Computed values

We ran DFT (r2SCAN) on IrKSe2 [R-3m, No. 166] (remark: doubtful: two programs disagree under PBEsol) and found that its average lattice thermal conductivity at 300 K is 6.652 W/(m·K), its 300 K lattice thermal conductivity (LTC) transverse to the c axis is 8.788 W/(m·K), its c-axis lattice thermal conductivity at 300 K is 2.380 W/(m·K) and its mean phonon thermal conductivity κph at 300 K, excluding phonon-isotope scattering is 6.770 W/(m·K).